1. reaction NH3* → NH2* + H* on Ru(0001) precovered with 1.3 dmbd per nm², 1.59 nm² cell, dmbd: 2,3-dimethylbutadiene: harmonic transition-state theory on optB88-vdW//rev-vdW-DF2 (remark: the same calculation in rev-vdW-DF2 missed its lab check on clean surfaces' barriers) log10 of the forward rate constant in s⁻¹ (200 °C) 3.1, log10 of the forward rate constant in s⁻¹ (300 °C) 4.8, log10 of the forward rate constant in s⁻¹ (400 °C) 6.0, log10 of the backward rate constant in s⁻¹ (300 °C, per site at unit coverages) 2.5
2. reaction Rh(cod)(Cp)* → Rh(cyclo[CCHCHCHCH])(cod)* + H* on Rh(111) precovered with 3.8 NH per nm², 1.57 nm² cell, cod: 1,5-cyclooctadiene: harmonic transition-state theory on RPBE//rev-vdW-DF2 (remark: may be too fast, as any rise to the separated fragments isn't counted; the reactant is unbound in this method, so this means little) log10 of the forward rate constant in s⁻¹ (200 °C) 6.3, log10 of the forward rate constant in s⁻¹ (300 °C) 7.4, log10 of the forward rate constant in s⁻¹ (400 °C) 8.2
3. the reaction CHCHCHCHCCH* + O* → CHCCHCHCCH* + OH* on Mo(111): harmonic transition-state theory on r²SCAN+rVV10//rev-vdW-DF2 (remark: the same calculation in rev-vdW-DF2 missed its lab check on barriers) log10 of the forward rate constant in s⁻¹ (200 °C, per site at unit coverages) 0.1, log10 of the forward rate constant in s⁻¹ (300 °C, per site at unit coverages) 2.3, log10 of the forward rate constant in s⁻¹ (400 °C, per site at unit coverages) 3.9, log10 of the backward rate constant in s⁻¹ (300 °C, per site at unit coverages) -2.6
4. *ZnCl2 → *ZnCl + *Cl over Ir(111): harmonic transition-state theory on rev-vdW-DF2 (remark: this method missed its lab check on barriers) log10 of the forward rate constant in s⁻¹ (200 °C) 11.8, log10 of the forward rate constant in s⁻¹ (300 °C) 12.1, log10 of the forward rate constant in s⁻¹ (400 °C) 12.3, log10 of the backward rate constant in s⁻¹ (300 °C, per site at unit coverages) 10.2, log10 of the reaction probability per collision from the gas (300 °C) 0.0